Simulation summary

When Ac5Ta2O12 in #12 is calculated with r²SCAN, the dNN(Ta–O) is 1.96 angstrom and the dNN(Ac–O) is 2.52 angstrom.